Relaxed structures from a DFT study of Bi on As's site at the Ga core of the perfect 60° dislocation in GaAs (F-43m)

They can include metastable forms and reference structures, such as a clean host or a free molecule. Learned potentials proposed many of the starting structures, and made any amorphous part.

The defect in the dipole's cell (As287BiGa288), relaxed in r2SCAN:
576
Lattice="18.9511 -19.7375 -0.8986 22.6495 19.7375 0.508 0 0 16.0337" pbc="T T T"
As 24.821 -0.432 -0.228
As 23.01 -3.71 0.011
Ga 18.335 -2.881 -0.002
Ga 25.313 -2.869 0.014
Ga 23.179 -6.173 0.141
As 16.1 -3.755 0.086
As 20.649 -16.858 0.212
Ga 23.028 -16.025 0.208
As 23.19 -13.558 0.237
As 25.604 -10.277 0.232
Ga 20.927 -9.453 0.223
As 20.873 -6.992 0.163
As 27.953 -6.923 0.207
Ga 16.268 -6.194 0.224
As 30.295 -3.433 0.215
Ga 16.124 -16.03 0.273
As 16.276 -13.577 0.33
Ga 25.553 -12.769 0.252
Ga 18.581 -12.739 0.268
As 18.624 -10.284 0.268
Ga 27.95 -9.445 0.271
Ga 30.296 -5.999 0.278
Ga 14.069 -9.478 0.387
As 14.012 -7.057 0.391
Ga 11.647 -3.019 0.417
As 11.14 -0.645 0.382
As 11.785 -10.286 0.513
Ga 9.475 -6.368 0.622
Ga 32.778 -2.667 0.636
As 7.162 -7.046 0.726
As 9.473 -3.986 0.745
As 40.438 -0.432 0.667
Ga 35.913 0.454 0.709
As 33.482 -0.271 0.772
As 36.458 2.877 0.843
Ga 5.175 -2.855 0.877
Ga 32.135 3.975 1.008
Ga 34.444 7.047 0.963
As 5.711 -0.439 1.074
Ga 8.135 0.329 1.067
Ga 1.206 0.444 1.051
As 8.823 2.741 1.139
As 29.901 3.11 1.145
As 32.129 6.364 1.061
Ga 27.561 7.078 1.242
Ga 29.813 10.285 1.165
Ga 11.357 3.444 1.265
As 11.313 5.994 1.251
Ga 13.65 6.912 1.328
As 13.656 9.431 1.277
As 27.522 9.498 1.259
Ga 25.333 13.591 1.342
Ga 25.444 3.745 1.414
As 18.406 6.145 1.409
As 25.313 6.19 1.354
Ga 20.71 6.98 1.405
As 20.669 9.441 1.378
Ga 16.012 10.232 1.369
Ga 22.973 10.281 1.352
As 16.075 12.707 1.378
As 23.029 12.738 1.382
Ga 18.428 13.551 1.395
As 25.51 16.042 1.422
As 14.446 -0.546 1.543
As 16.253 2.831 1.462
As 23.21 2.86 1.505
Ga 18.555 3.681 1.491
As 18.669 16.019 1.483
Ga 21.031 16.863 1.485
As 21.363 -0.442 1.75
Ga 16.675 0.384 1.668
Ga 23.617 0.421 1.733
As 28.271 -0.354 1.777
As 19.517 -3.717 2.025
Ga 21.791 -2.882 1.986
As 26.577 -3.66 2.07
Ga 14.933 -2.93 2.071
Ga 28.909 -2.775 2.136
Ga 30.264 0.91 2.088
Ga 19.54 -16.021 2.224
Ga 22.04 -12.734 2.242
As 22.091 -10.269 2.23
Ga 24.421 -9.456 2.226
As 17.421 -7.013 2.228
As 24.385 -6.98 2.162
Ga 19.698 -6.171 2.16
Ga 26.71 -6.14 2.187
As 17.202 -16.879 2.262
As 19.71 -13.563 2.264
Ga 15.183 -12.724 2.349
As 29.117 -10.321 2.294
Ga 17.484 -9.458 2.277
As 31.473 -6.891 2.31
As 15.2 -10.291 2.377
Ga 12.871 -6.264 2.413
As 12.752 -3.852 2.399
Ga 10.639 -9.518 2.54
Ga 33.848 -6.124 2.453
As 34.011 -3.632 2.543
As 10.614 -7.121 2.599
Ga 36.457 -2.855 2.571
As 36.976 -0.427 2.694
Ga 39.361 0.425 2.679
Ga 6.074 -6.203 2.755
Ga 8.464 -3.094 2.792
Ga 32.566 0.774 2.816
As 6.162 -3.773 2.856
Ga 35.464 3.8 2.869
As 35.54 6.22 2.947
As 2.278 -0.412 3.049
As 33.166 3.12 2.995
As 9.05 -0.727 3.094
Ga 4.654 0.438 3.078
As 5.208 2.865 3.108
Ga 7.655 3.619 3.138
Ga 30.994 7.122 3.089
As 30.964 9.522 3.146
Ga 28.76 3.908 3.166
As 7.76 6.111 3.162
As 28.717 6.315 3.228
Ga 10.139 6.886 3.234
As 12.668 2.701 3.308
As 24.112 9.457 3.349
Ga 12.487 10.312 3.258
Ga 26.393 10.308 3.279
As 26.427 12.744 3.329
Ga 13.148 0.232 3.426
As 26.596 2.917 3.424
Ga 14.988 3.63 3.424
As 14.879 6.115 3.357
As 21.883 6.159 3.413
Ga 17.211 6.947 3.406
Ga 24.16 7.008 3.362
As 17.189 9.419 3.377
Ga 19.511 10.259 3.384
As 19.573 12.727 3.4
Ga 21.905 13.563 3.397
Ga 24.451 16.891 3.447
As 19.766 2.855 3.521
Ga 22.038 3.703 3.493
As 22.123 16.02 3.474
As 17.898 -0.447 3.72
Ga 20.158 0.409 3.713
Ga 27.039 0.501 3.727
As 24.82 -0.432 3.781
As 23.005 -3.71 4.023
Ga 18.334 -2.881 4.006
Ga 25.306 -2.87 4.029
As 16.099 -3.754 4.094
As 20.648 -16.858 4.22
Ga 23.028 -16.025 4.216
As 23.19 -13.558 4.245
As 25.607 -10.276 4.239
Ga 20.927 -9.453 4.232
As 20.872 -6.993 4.172
As 27.956 -6.92 4.215
Ga 16.268 -6.194 4.232
Ga 23.178 -6.173 4.15
As 30.331 -3.432 4.198
Ga 16.124 -16.033 4.28
As 16.276 -13.579 4.337
Ga 25.555 -12.767 4.261
Ga 18.58 -12.74 4.276
As 18.623 -10.285 4.276
Ga 27.953 -9.441 4.279
Ga 30.297 -5.988 4.282
Ga 14.07 -9.477 4.396
As 14.012 -7.056 4.4
Ga 11.648 -3.019 4.424
As 11.14 -0.645 4.391
As 11.785 -10.283 4.522
Ga 32.88 -2.735 4.527
Ga 9.476 -6.368 4.63
As 7.162 -7.045 4.733
As 40.431 -0.435 4.675
Ga 35.914 0.449 4.708
As 9.475 -3.986 4.753
As 33.503 -0.308 4.754
Ga 5.179 -2.855 4.888
As 36.461 2.872 4.85
Ga 32.13 3.991 5.029
Ga 34.444 7.051 4.973
As 5.713 -0.438 5.084
Ga 8.137 0.331 5.076
Ga 1.202 0.444 5.058
As 8.825 2.743 5.147
As 32.127 6.376 5.075
As 29.899 3.118 5.156
Ga 27.56 7.079 5.249
Ga 29.813 10.286 5.172
Ga 11.359 3.448 5.274
As 11.316 6 5.259
Ga 13.652 6.919 5.335
As 13.658 9.442 5.284
As 27.522 9.498 5.266
Ga 25.443 3.745 5.421
As 18.41 6.141 5.422
As 25.313 6.19 5.362
Ga 20.712 6.98 5.413
As 20.672 9.442 5.388
Ga 16.003 10.267 5.359
Ga 22.975 10.28 5.362
As 23.03 12.736 5.392
As 16.064 12.758 5.361
Ga 18.425 13.557 5.406
Ga 25.334 13.589 5.351
As 25.515 16.04 5.435
As 16.254 2.831 5.471
As 23.209 2.86 5.512
Ga 18.557 3.678 5.503
As 18.627 16.022 5.468
Ga 21.003 16.865 5.476
As 14.447 -0.546 5.551
Ga 16.675 0.383 5.677
Ga 23.616 0.422 5.741
As 21.362 -0.443 5.758
As 28.274 -0.354 5.781
As 19.514 -3.718 6.033
Ga 21.786 -2.883 5.994
As 26.598 -3.655 6.07
Ga 14.934 -2.93 6.081
Ga 28.944 -2.77 6.128
Ga 30.269 0.91 6.076
Ga 19.539 -16.021 6.232
As 22.093 -10.268 6.238
Ga 24.423 -9.454 6.233
As 17.42 -7.014 6.237
As 24.387 -6.978 6.169
Ga 19.697 -6.172 6.168
Ga 26.713 -6.136 6.193
As 17.203 -16.881 6.27
As 19.711 -13.563 6.272
Ga 22.04 -12.734 6.25
As 29.119 -10.319 6.302
Ga 17.483 -9.459 6.285
As 31.476 -6.886 6.315
Ga 15.182 -12.726 6.356
As 15.199 -10.293 6.385
Ga 12.872 -6.263 6.422
As 12.752 -3.851 6.409
Ga 10.639 -9.515 6.549
Ga 33.855 -6.123 6.462
As 34.023 -3.637 6.515
As 10.614 -7.119 6.608
Ga 36.46 -2.86 6.58
As 36.974 -0.429 6.699
Ga 39.356 0.423 6.688
Ga 6.076 -6.205 6.763
Ga 8.469 -3.094 6.8
Ga 32.572 0.742 6.799
As 6.168 -3.775 6.864
Ga 35.462 3.796 6.874
As 33.169 3.098 6.993
As 35.539 6.217 6.954
As 9.052 -0.726 7.102
As 2.274 -0.414 7.056
Ga 4.652 0.438 7.085
As 5.207 2.865 7.116
Ga 7.655 3.62 7.146
Ga 30.99 7.133 7.099
Ga 28.755 3.912 7.174
As 7.761 6.112 7.17
As 28.715 6.319 7.237
Ga 10.14 6.888 7.242
As 30.962 9.53 7.156
As 12.669 2.703 7.316
Ga 12.488 10.319 7.267
Ga 26.395 10.307 7.288
As 26.428 12.742 7.337
Ga 13.15 0.233 7.434
As 26.594 2.918 7.431
Ga 14.989 3.633 7.431
As 14.88 6.119 7.363
As 21.884 6.158 7.422
Ga 17.207 6.962 7.407
Ga 24.162 7.007 7.371
As 17.181 9.441 7.371
As 24.115 9.455 7.357
Ga 19.509 10.263 7.39
As 19.572 12.729 7.408
Ga 21.902 13.565 7.404
Ga 24.438 16.891 7.449
As 19.769 2.851 7.529
Ga 22.039 3.703 7.502
As 22.102 16.023 7.47
As 17.899 -0.448 7.729
Ga 20.159 0.406 7.721
Ga 27.04 0.502 7.731
As 24.821 -0.431 7.786
As 23.007 -3.71 8.026
Ga 18.334 -2.881 8.016
Ga 25.308 -2.87 8.025
As 16.1 -3.755 8.103
As 20.647 -16.858 8.228
Ga 23.028 -16.025 8.224
As 25.607 -10.276 8.247
Ga 20.927 -9.453 8.239
As 20.872 -6.993 8.18
As 27.956 -6.921 8.221
Ga 16.268 -6.194 8.241
Ga 23.178 -6.173 8.157
As 30.331 -3.431 8.202
Ga 16.124 -16.033 8.287
As 16.276 -13.579 8.345
As 23.19 -13.558 8.253
Ga 25.555 -12.767 8.269
Ga 18.58 -12.74 8.284
As 18.623 -10.285 8.284
Ga 27.953 -9.441 8.286
Ga 30.296 -5.988 8.285
Ga 14.07 -9.477 8.404
As 14.012 -7.056 8.408
Ga 11.649 -3.018 8.434
As 11.142 -0.644 8.4
As 11.785 -10.283 8.529
Ga 32.88 -2.734 8.491
Ga 9.476 -6.367 8.64
As 7.162 -7.045 8.745
As 40.431 -0.435 8.683
Ga 35.912 0.449 8.712
As 9.475 -3.985 8.763
As 33.5 -0.308 8.758
Ga 5.179 -2.855 8.891
As 36.461 2.873 8.856
Ga 32.13 3.991 9.02
Ga 34.443 7.05 8.979
As 5.712 -0.438 9.09
Ga 8.136 0.33 9.083
Ga 1.202 0.443 9.066
As 32.127 6.376 9.076
As 8.825 2.743 9.155
As 29.898 3.12 9.159
Ga 29.813 10.287 9.185
Ga 11.359 3.447 9.281
As 11.316 6 9.267
Ga 13.652 6.919 9.343
Ga 27.561 7.079 9.259
As 13.658 9.442 9.291
As 27.522 9.499 9.277
Ga 25.443 3.745 9.43
As 18.409 6.142 9.42
As 25.313 6.189 9.372
Ga 20.712 6.98 9.42
As 20.671 9.442 9.393
Ga 16.003 10.267 9.365
Ga 22.975 10.28 9.368
As 23.03 12.736 9.397
As 16.064 12.758 9.372
Ga 18.424 13.557 9.415
Ga 25.335 13.589 9.357
As 25.516 16.04 9.432
As 16.253 2.831 9.479
As 23.21 2.86 9.522
Ga 18.557 3.678 9.506
As 18.626 16.022 9.48
Ga 21.003 16.865 9.485
As 14.447 -0.546 9.56
Ga 16.676 0.383 9.685
Ga 23.618 0.421 9.748
As 21.364 -0.443 9.767
As 28.27 -0.35 9.785
As 19.518 -3.717 10.042
Ga 21.793 -2.883 10.003
As 26.583 -3.659 10.069
Ga 14.934 -2.93 10.09
Ga 28.915 -2.769 10.118
Ga 30.268 0.912 10.077
Ga 19.539 -16.021 10.24
As 22.092 -10.269 10.246
Ga 24.421 -9.455 10.241
As 17.421 -7.013 10.245
As 24.385 -6.979 10.177
Ga 19.699 -6.171 10.176
Ga 26.71 -6.139 10.199
As 17.202 -16.879 10.278
As 19.71 -13.563 10.28
Ga 22.04 -12.734 10.258
As 29.117 -10.322 10.31
Ga 17.485 -9.458 10.294
As 31.473 -6.892 10.318
Ga 15.183 -12.723 10.363
As 15.201 -10.29 10.393
Ga 12.871 -6.264 10.43
As 12.752 -3.852 10.418
Ga 33.847 -6.123 10.47
As 34.011 -3.632 10.487
Ga 10.639 -9.517 10.558
As 10.614 -7.12 10.616
Ga 36.457 -2.854 10.59
As 36.974 -0.426 10.704
Ga 39.359 0.425 10.697
Ga 6.074 -6.203 10.773
Ga 8.464 -3.094 10.809
Ga 32.572 0.772 10.794
As 6.162 -3.773 10.872
Ga 35.465 3.802 10.878
As 33.169 3.12 10.99
As 35.541 6.222 10.961
As 9.05 -0.727 11.11
As 2.278 -0.413 11.062
Ga 4.654 0.438 11.093
As 5.207 2.865 11.124
Ga 30.994 7.123 11.108
Ga 7.655 3.619 11.154
Ga 28.759 3.909 11.183
As 7.76 6.111 11.178
As 28.717 6.316 11.246
As 30.964 9.523 11.165
As 12.668 2.701 11.324
Ga 10.139 6.886 11.25
Ga 12.487 10.311 11.275
Ga 26.393 10.308 11.297
As 26.427 12.743 11.346
Ga 13.148 0.231 11.441
As 26.596 2.917 11.44
Ga 14.988 3.63 11.439
As 14.879 6.115 11.37
As 21.883 6.159 11.43
Ga 17.211 6.948 11.409
Ga 24.16 7.008 11.38
As 17.188 9.42 11.365
As 24.113 9.457 11.366
Ga 19.511 10.26 11.397
As 19.573 12.727 11.415
Ga 21.905 13.563 11.41
As 19.767 2.854 11.537
Ga 22.039 3.703 11.51
As 22.125 16.02 11.464
Ga 24.453 16.891 11.45
As 17.899 -0.448 11.737
Ga 20.159 0.408 11.73
Ga 27.04 0.502 11.739
As 24.821 -0.432 11.796
As 23.012 -3.71 12.037
Ga 18.336 -2.881 12.024
Ga 25.315 -2.869 12.038
As 16.101 -3.755 12.111
As 20.649 -16.858 12.236
Ga 23.028 -16.025 12.232
Ga 20.928 -9.452 12.248
As 20.874 -6.992 12.189
As 27.95 -6.925 12.229
Ga 16.269 -6.194 12.249
Ga 23.179 -6.173 12.166
As 30.279 -3.435 12.182
Ga 16.123 -16.031 12.294
As 23.189 -13.559 12.262
Ga 25.553 -12.769 12.277
Ga 18.581 -12.739 12.292
As 18.624 -10.284 12.293
As 25.603 -10.278 12.255
Ga 27.949 -9.447 12.294
Ga 30.292 -6.005 12.288
As 16.276 -13.577 12.353
Ga 14.07 -9.478 12.413
As 14.013 -7.057 12.417
Ga 11.647 -3.019 12.442
Ga 32.758 -2.686 12.38
As 11.14 -0.645 12.408
As 11.785 -10.284 12.539
Ga 9.475 -6.368 12.648
As 40.437 -0.432 12.691
As 33.487 -0.295 12.743
Ga 35.909 0.451 12.713
As 7.162 -7.046 12.752
As 9.473 -3.986 12.771
Ga 5.175 -2.855 12.902
As 36.458 2.876 12.862
Ga 32.137 3.98 13.036
Ga 34.444 7.048 12.988
As 5.711 -0.439 13.099
Ga 8.135 0.329 13.092
Ga 1.205 0.444 13.073
As 32.13 6.367 13.089
As 8.823 2.741 13.164
As 29.902 3.117 13.17
Ga 29.813 10.285 13.191
Ga 11.357 3.444 13.289
As 11.313 5.994 13.275
Ga 27.561 7.078 13.268
As 13.656 9.432 13.299
As 27.522 9.498 13.285
Ga 25.444 3.745 13.439
As 18.407 6.145 13.432
As 25.313 6.189 13.38
Ga 13.65 6.913 13.35
Ga 20.711 6.98 13.429
As 20.669 9.441 13.402
Ga 16.011 10.235 13.355
Ga 22.973 10.281 13.378
As 16.075 12.711 13.355
As 23.029 12.738 13.407
Ga 18.43 13.552 13.427
Ga 25.333 13.591 13.366
As 25.509 16.042 13.446
As 16.253 2.831 13.487
As 23.21 2.86 13.53
Ga 18.555 3.681 13.516
As 18.673 16.021 13.464
Ga 21.035 16.864 13.474
As 14.446 -0.546 13.568
Ga 16.675 0.383 13.693
As 21.364 -0.442 13.775
As 28.269 -0.349 13.799
Ga 23.619 0.421 13.758
As 19.518 -3.718 14.05
Ga 21.792 -2.883 14.011
As 26.598 -3.656 14.088
Ga 14.934 -2.93 14.097
Ga 28.936 -2.759 14.149
Ga 30.265 0.911 14.094
Ga 19.546 -16.014 14.249
As 24.388 -6.977 14.187
Ga 19.698 -6.172 14.185
Ga 26.713 -6.137 14.212
As 17.21 -16.863 14.287
As 19.713 -13.558 14.289
Ga 22.042 -12.732 14.267
As 22.093 -10.267 14.255
As 29.101 -10.342 14.319
Ga 17.484 -9.459 14.302
Ga 24.423 -9.454 14.25
As 17.421 -7.014 14.253
As 31.439 -6.939 14.332
Ga 15.182 -12.727 14.373
As 15.2 -10.293 14.402
Ga 12.871 -6.264 14.439
As 12.751 -3.852 14.425
Ga 33.838 -6.317 14.478
Bi 34.02 -3.642 14.53
Ga 10.639 -9.518 14.566
As 10.614 -7.12 14.624
Ga 36.631 -2.794 14.598
As 37.005 -0.372 14.716
Ga 39.378 0.45 14.705
Ga 6.074 -6.204 14.78
Ga 8.464 -3.094 14.817
Ga 32.565 0.733 14.811
As 6.162 -3.774 14.881
Ga 35.462 3.794 14.889
As 33.171 3.089 15.006
As 35.54 6.215 14.971
As 9.05 -0.727 15.119
As 2.275 -0.414 15.073
Ga 4.651 0.436 15.102
As 5.204 2.862 15.133
Ga 30.994 7.123 15.116
Ga 7.651 3.614 15.163
Ga 28.76 3.908 15.193
As 7.754 6.103 15.187
As 30.964 9.523 15.173
As 12.668 2.701 15.333
As 28.717 6.315 15.254
Ga 10.131 6.872 15.259
Ga 12.465 10.281 15.283
Ga 26.393 10.308 15.305
As 26.596 2.917 15.45
Ga 14.988 3.631 15.448
As 14.878 6.116 15.38
As 21.882 6.159 15.438
Ga 17.208 6.957 15.423
Ga 24.16 7.008 15.388
As 17.179 9.432 15.387
As 24.112 9.457 15.374
Ga 19.507 10.257 15.407
As 19.577 12.724 15.425
As 26.426 12.743 15.354
Ga 21.905 13.567 15.421
Ga 13.148 0.232 15.45
As 19.766 2.854 15.546
Ga 22.039 3.703 15.518
As 22.107 16.025 15.487
Ga 24.441 16.891 15.466
As 17.899 -0.448 15.745
Ga 20.158 0.408 15.738
Ga 27.04 0.501 15.754
